KCuCl2 [R-3m, No. 166], (10-10) face, 9.8 Å thick film by HISS (remark: doubtful: it includes the strain energy of another functional's geometry) -> surface energy 0.25 J/m²
In3Ga3Al2P8 [P-4, No. 81], neutral P antisite on the Ga site (PGa) (site 2 of 2), 32-atom host supercell, chemical potentials taken from the elemental phases by r²SCAN+D3(BJ) -> formation energy 2.95 eV
Y2InN [Cmcm] by HSEsol -> theoretical band gap 0.00 eV
ZrNi2Ga, (110) film, about 8 Å thick by WC -> density of states within about 0.2 eV of the Fermi level 0.610 states/eV per atom
stannite Cu2ZnGeTe4, Zn-site Hf (HfZn), site fraction 1/4 by HSE06 -> substitution energy 0.62 eV
Rh3Zn [I4/mmm], In substituting for Zn, 1 in 8 by r²SCAN+SOC -> density of states within about 0.4 eV of the Fermi level 0.823 states/eV per atom
GaTeSiAs [P3m1, No. 156], isolated sheet, layer count 3 by HSE06+D3 (remark: doubtful) -> theoretical smallest direct gap 1.081 eV
manganese gallate [C2/m, No. 12], (010) face, 7.5 Å thick film by HSE06 (remark: not the ground state) -> surface energy 1.22 J/m²
GaAl3As4 [R3m, No. 160], Al-site Pb (PbAl) (site 4 of 6), site fraction 1/18 by r²SCAN+rVV10 -> substitution energy 2.28 eV
CaVB4 [P6/mmm, No. 191], neutral Ca vacancy (Vac_Ca), 24-atom host supercell, chemical potentials taken from the elemental phases by r2SCAN -> formation energy 1.04 eV
MnIn2SnO6 [R-3], neutral Sn-on-In antisite, 30-atom cell by vdW-DF2 (remark: not the ground state) -> density of states within about 0.4 eV of the Fermi level 0.054 states/eV per atom, spin polarisation near the Fermi level -12.54 %, net spin moment of the cell 14.89 μB, largest spin moment on one atom 4.452 μB
titanium aluminide [R-3m, No. 166], (10-11) face, 10.0 Å thick film by PBEsol -> density of states within about 0.2 eV of the Fermi level 0.982 states/eV per atom
IrZnIn2 [P63/mmc, No. 194], neutral Ne in an interstitial position (Ne_i), 32-atom host supercell, chemical potentials taken from the elemental phases by AM05 (remark: doubtful: it includes the strain energy of another functional's geometry) -> formation energy 2.48 eV
IrPt4Pd3 [I4/mmm, No. 139], (100) face, 7.8 Å thick film by r2SCAN -> mean distance to the nearest neighbour 2.697 Å, distance between the film's outermost nuclei 6.069 Å, shortest distance between two atoms 2.661 Å
Hf2TaRu [P4/mmm, No. 123] by rVV10 (remark: doubtful: it includes the strain energy of another functional's geometry) -> formation energy -0.32 eV per atom
purple gold (AuAl2), Al-site Zn (ZnAl), site fraction 1/16 by r2SCAN -> substitution energy 0.59 eV